Calculated properties

1. Y-Cu-Al compound Y3Cu3Al in C2/m, #12: r2SCAN ρλ figure of merit along the worst transport axis 59.7 ×10⁻¹⁶ Ω m²
2. Ba2Ti2Fe2As4O in I4/mmm: r2SCAN ρλ figure of merit along the worst transport axis 251 ×10⁻¹⁶ Ω m², current spin polarization 26 %
3. La2AgO (lanthanum silver oxide) in Cmcm, #63: r2SCAN ρλ figure of merit along the worst transport axis 57.3 ×10⁻¹⁶ Ω m²
4. BaSrAu in I4mm: r2SCAN+rVV10 ρλ figure of merit along the worst transport axis 34.3 ×10⁻¹⁶ Ω m²
5. Ba4PdP (barium palladium phosphide) in P2/m, #10: r2SCAN+rVV10 ρλ figure of merit along the worst transport axis 197 ×10⁻¹⁶ Ω m²
6. La-Ga compound La2Ga in Immm, #71: r2SCAN ρλ figure of merit along the worst transport axis 37.3 ×10⁻¹⁶ Ω m²
7. La-Ir compound La2Ir in Cmc21, #36: r2SCAN ρλ figure of merit along the worst transport axis 54.0 ×10⁻¹⁶ Ω m²
8. Ba-Rh compound Ba4Rh in P2/m, #10: r2SCAN+rVV10 ρλ figure of merit along the worst transport axis 35.5 ×10⁻¹⁶ Ω m², current spin polarization -9 %
9. Ca-Al compound Ca2Al in I4/mmm, #139: r2SCAN ρλ figure of merit along the worst transport axis 41.1 ×10⁻¹⁶ Ω m²
10. Sc5ZrC4 in C2/m: r2SCAN ρλ figure of merit along the worst transport axis 126 ×10⁻¹⁶ Ω m²
11. Y3RuSi3 (yttrium ruthenium silicide) in C2/m, #12: r2SCAN ρλ figure of merit along the worst transport axis 55.2 ×10⁻¹⁶ Ω m²
12. Sr-Zn-In compound Sr6ZnIn in I4/mmm, #139: r2SCAN ρλ figure of merit along the worst transport axis 57.9 ×10⁻¹⁶ Ω m²
13. Ca4GeP in P4/mmm, #123: r2SCAN ρλ figure of merit along the worst transport axis 61.9 ×10⁻¹⁶ Ω m²
14. SrY2Ru in P4/mmm: r2SCAN ρλ figure of merit along the worst transport axis 408 ×10⁻¹⁶ Ω m²
15. LaY2Cu in P4/mmm: r2SCAN ρλ figure of merit along the worst transport axis 22.4 ×10⁻¹⁶ Ω m²
16. Ba6PtAs2 (barium platinum arsenide) in C2/m, #12: r2SCAN+rVV10 ρλ figure of merit along the worst transport axis 245 ×10⁻¹⁶ Ω m²
17. BiCrS2 (bismuth chromium sulfide) in P2/c, #13: r2SCAN ρλ figure of merit along the worst transport axis 909 ×10⁻¹⁶ Ω m²
18. Sr-Ca-Zn compound SrCaZn in P4/nmm, #129: r2SCAN ρλ figure of merit along the worst transport axis 44.9 ×10⁻¹⁶ Ω m²
19. Mn-Ni-Pd compound Mn2NiPd9 in P4/mmm, #123: r2SCAN ρλ figure of merit along the worst transport axis 11.0 ×10⁻¹⁶ Ω m², current spin polarization 51 %
20. Y4RhBr5 (yttrium rhodium bromide) in C2/m, #12: r2SCAN+rVV10 ρλ figure of merit along the worst transport axis 895 ×10⁻¹⁶ Ω m², current spin polarization 32 %
21. Ba4RhS (barium rhodium sulfide) in C2/m, #12: r2SCAN+rVV10 ρλ figure of merit along the worst transport axis 125 ×10⁻¹⁶ Ω m²
22. FeMoN2 (iron molybdenum nitride) in P63/mmc, #194: r2SCAN ρλ figure of merit along the worst transport axis 316 ×10⁻¹⁶ Ω m²
23. Ba6RhP (barium rhodium phosphide) in R-3, #148: r2SCAN ρλ figure of merit along the worst transport axis 114 ×10⁻¹⁶ Ω m²
24. ordered Sr3Ga0.5Al0.5 in I4/mmm, #139: r2SCAN ρλ figure of merit along the worst transport axis 493 ×10⁻¹⁶ Ω m²
25. ordered LaSn0.25Si0.75 in Cm, #8: r2SCAN ρλ figure of merit along the worst transport axis 36.3 ×10⁻¹⁶ Ω m²
26. CuPdS4 (copper palladium sulfide) in P-1, #2: r2SCAN+rVV10 ρλ figure of merit along the worst transport axis 93.1 ×10⁻¹⁶ Ω m²